DFT results

formula, space group, system, theory, calculated E_gap [eV]
CdHgSe2(010) slab, "Cm, monoclinic", thickness t = 4.3 Å, DFT-PBEsol, 1.5
CsK5H4F2, "C2/m, monoclinic", -, DFT-r2SCAN, 3.9
GaAlGe, -, "(110) slab, around 11 Å in thickness, indices relative to the ordered structure's axes, outermost Al exchanged for Cd", DFT-HSE06, 0.0
Cs4BeP2, R-3m, -, DFT-HSE06, 1.7
LaHfSbO6(11-20) slab, "P312, trigonal", thickness t = 8.1 Å, HSEsol, 4.2
TiV2WN2, Imm2, "(010) surface, 4.2 Å film", r²SCAN+SOC, 0.0
PtNi2, -, "(010) slab, ~11 Å thick, outermost Ni replaced by Co", DFT (LDA), 0.0
Pb3SnSe2Te2, Cm, "(010) surface, 6.6 Å film", DFT-HSE06, 0.9
Sc2Mn2CSi2(100) slab, "I4/mmm, tetragonal", thickness t = 7.5 Å, DFT-PBEsol, 0.0
SrNi4Sn2(101) slab, "I4/mcm, tetragonal", thickness t = 5.5 Å, DFT-HSE06, 0.0
Pb2CdSeTe2, "Imm2, orthorhombic", -, DFT-HSE06, 0.2
Hf5CuZn4, P4/mmm, "(101) surface, 9.5 Å film", HSEsol, 0.0
ThCr2Si2-type SrCo2Si2, I4/mmm, "(100) surface, 5.8 Å film", DFT-HSE06, 0.0
TlCdSbCl6, P312, -, DFT-HSE06, 3.9
FeCoNi2, "Pm, monoclinic", -, r²SCAN+rVV10, 0.0
CsSnSb(11-20) slab, "P6_3mc, hexagonal", thickness t = 6.7 Å, HSE12s, 1.0
SrOsO3(001) slab, "C2/m, monoclinic", thickness t = 8.2 Å, DFT-HSE06, 0.8
BaIn3Bi2, "C2/m, monoclinic", -, DFT-r2SCAN, 0.0
Heusler ScCu2Ga, Fm-3m, "(110) surface, 4.3 Å film", HISS, 0.0
lithium metasilicate (Li2SiO3), "Cmc2_1, orthorhombic", "(110) slab, thickness t = 9.3 Å", DFT-r2SCAN, 4.9
Ta3In, "P4/mmm, tetragonal", -, DFT-HSE06, 0.0
YCuSe2, "P3m1, trigonal", -, DFT-r2SCAN, 1.4
Na2LiCoH6, "P-3m1, trigonal", -, DFT-HSE06, 4.2
ScPoBr, Pmmn, "sheet, 2 layers", HSEsol, 0.8
VNiGe, "P2_1/m, monoclinic", -, DFT-r2SCAN, 0.0
Ba7Sr4Ca, P-3m1, "(10-10) surface, 17.5 Å film", HSE03, 0.0
La2PtSe, "R-3m, rhombohedral", -, r²SCAN+SOC, 0.0
BaGa2Se4, "Cccm, orthorhombic", -, DFT-HSE06, 2.9
HfSnSSe3, "Pm, monoclinic", "free-standing 2D crystal, 3 layers thick", HSE06+D3(BJ), 0.4
CeIr2Sn2, "P4/nmm, tetragonal", -, HISS, 0.0
La2Au4Zn2AlGa, "C222, orthorhombic", -, DFT-HSE06, 0.0
RuCuZn2(110) slab, "Fm-3m, cubic", thickness t = 6.2 Å, rev-vdW-DF2, 0.0